Computed values

V2SrO4 (#63), cell parameters taken from CaV2O4 by PET-OMat-S (machine-learned potential) (remark: doubtful: it relaxed to a cell whose proportions differ from the given one's by over 8%) → VRH shear modulus G 71.60 GPa, Hill-averaged Young's modulus 191.3 GPa, Voigt-Reuss-Hill Poisson ratio ν_VRH 0.336, polycrystalline P-wave velocity 7.335 km s⁻¹, speed of sound (shear waves, polycrystal) 3.646 km s⁻¹, Debye temperature from elastic constants 545.0 K
FeBe4Ge (#216), cell parameters taken from Be4FeSi by DFT (r2SCAN) → VRH shear modulus G 142.2 GPa, Hill-averaged Young's modulus 348.0 GPa, C11 452.4 GPa, C12 88.70 GPa, C44 120.5 GPa, Voigt-Reuss-Hill Poisson ratio ν_VRH 0.224
NiV7 (#229) by MEAM (force field) → VRH shear modulus G 64.60 GPa, Hill-averaged Young's modulus 172.2 GPa, C11 235.4 GPa, C12 140.4 GPa, C44 79.42 GPa, Voigt-Reuss-Hill Poisson ratio ν_VRH 0.333
AlAu6La2 (#164) by PET-MAD-S 1.6 (machine-learned potential) → VRH shear modulus G 16.85 GPa, Hill-averaged Young's modulus 47.67 GPa, C11 111.4 GPa, C12 74.28 GPa, C13 86.56 GPa, C33 132.2 GPa